DFT results

MnSe (space group Amm2, orthorhombic), antimony on the selenium site (5-fold site), sublattice concentration 1/12 / TM / total spin moment per cell: 0.932 μ_B / highest spin magnetic moment among all atomic sites: 4.134 μ_B
TiTaV$_2$O$_6$ (space group R3, rhombohedral), neutral lithium at an interstitial site, 40-atom supercell / HSE (remark: doubtful) / total spin moment per cell: 19 μ_B / highest spin magnetic moment among all atomic sites: 2.518 μ_B
Hf$_2$Zr$_2$S$_5$Se$_3$ (space group P3m1, trigonal), phosphorus on the sulfur site (site 5 of 5), sublattice concentration 1/15 / r2SCAN+D3(BJ)-ATM (remark: doubtful: the cell isn't fully relaxed) / total spin moment per cell: 1 μ_B / highest spin magnetic moment among all atomic sites: 0.335 μ_B
CrAuSe4 (space group P2/m), Ta substituting for Cr, 1 in 4 / r²SCAN (remark: doubtful: the moment doesn't fit the electron count, so bands are partly filled on this k-mesh) / total spin moment per cell: 2.684 μ_B / highest spin magnetic moment among all atomic sites: 2.980 μ_B
In$_2$Al$_4$P$_5$As (space group P3m1, trigonal), neutral aluminum vacancy (site 3 of 4), 48-atom supercell / GGA-PBEsol (remark: doubtful: the moment doesn't fit the electron count, so bands are partly filled on this k-mesh) / total spin moment per cell: 1.15 μ_B / highest spin magnetic moment among all atomic sites: 0.175 μ_B
Ba$_3$ZrFe$_2$O$_9$ (space group P-3m1, trigonal), potassium on the barium site (site 2 of 2), sublattice concentration 1/9 / r2SCANh / total spin moment per cell: 23 μ_B
FrOsF6 (space group R-3), neutral Li interstitial, 24-atom cell / GGA-PBEsol / total spin moment per cell: 8 μ_B / highest spin magnetic moment among all atomic sites: 1.468 μ_B
RbNbAsO5Cl (space group P4/nmm), Zr substituting for Nb, 1 in 4 / GGA-PBEsol / total spin moment per cell: 1 μ_B / highest spin magnetic moment among all atomic sites: 0.424 μ_B